1. monoclinic TiTaAl6(010) in C2/m, no. 12, 7.6 Å film: PBEsol mean NN distance 2.685 Å, film thickness t from the outermost nuclear positions 5.830 Å, shortest interatomic distance 2.656 Å
2. B2 NiMn(110), 6.1 Å film: PBEsol mean NN distance 2.432 Å, film thickness t from the outermost nuclear positions 4.147 Å, shortest interatomic distance 2.374 Å
3. hexagonal GeTe(10-10) in P6_3/mmc, no. 194, 14.7 Å film: PBEsol mean NN distance 2.849 Å, film thickness t from the outermost nuclear positions 12.92 Å, shortest interatomic distance 2.813 Å
4. rhombohedral CoO8I2 in R-3, no. 148, two-dimensional structure, 2 layers: rev-vdW-DF2 mean NN distance 1.828 Å, thickness between the outermost atoms 13.44 Å, avg. interlayer spacing 6.966 Å
5. orthorhombic FeCoB2(100) in Pmn2_1, no. 31, 6.0 Å film: PBE mean NN distance 1.927 Å, film thickness t from the outermost nuclear positions 4.404 Å, shortest interatomic distance 1.773 Å
6. orthorhombic Na2MnCl4(010) in Pbam, no. 55, 12.0 Å film: PBE mean NN distance 2.586 Å, film thickness t from the outermost nuclear positions 10.64 Å, shortest interatomic distance 2.433 Å
7. TiAl, (110)-cut slab, about 10 Å thick ({100} on the underlying cubic axes), with Ge for the outermost Al: PBE mean NN distance 2.804 Å, thickness between the outermost atoms 7.947 Å, dNN between a substituted site and the rest of the film 2.793 Å
8. cubic Rb2SiF6(110) in Fm-3m, no. 225, 12.2 Å film: r2SCAN mean NN distance 1.968 Å, film thickness t from the outermost nuclear positions 11.15 Å, shortest interatomic distance 1.681 Å
9. Ga3Al2P4As in Cm, (010) surface, 3.9 Å film: PBEsol mean NN distance 2.302 Å, film thickness t from the outermost nuclear positions 2.613 Å, shortest interatomic distance 2.280 Å
10. AuCuSn2 in P-3m1, (10-10) surface, 3.7 Å film: PBEsol mean NN distance 2.615 Å, film thickness t from the outermost nuclear positions 1.887 Å, shortest interatomic distance 2.614 Å
11. NiAs-type PtBi(10-10) in P6_3/mmc, no. 194, 7.6 Å film: PBEsol mean NN distance 2.777 Å, film thickness t from the outermost nuclear positions 6.002 Å, shortest interatomic distance 2.734 Å
12. Ni2AsBi in P-6m2, (11-20) surface, 7.6 Å film: r2SCAN mean NN distance 2.415 Å, film thickness t from the outermost nuclear positions 6.243 Å, shortest interatomic distance 2.308 Å